AlBSb₂ (P4̄m2, #115) by SCAN (remark: doubtful: it includes the strain energy of another functional's geometry) → ΔH_mix relative to BSb (F4̄3m) and AlSb (F4̄3m) 185.5 meV/atom
AlB3Sb4 (P-43m) by GGA-PBEsol → ΔH_mix relative to BSb (F4̄3m) and AlSb (F4̄3m) 178.1 meV/atom